Calculated properties

LDA on r²SCAN+rVV10 geometries run on freestanding HfO2 membrane with (001) faces and 6 cation layers, derived from the monoclinic P21/c polymorph, 2×1 cell, bare, 2 Dy on Hf sites and 1 O vacancy per 53 Å² cell, dopants in the outermost cation layer (remark: the same calculation in r2SCAN+rVV10 missed its lab check) finished: E_seg of Dy from mid-film, negative = favorable = -1.254 eV per Dy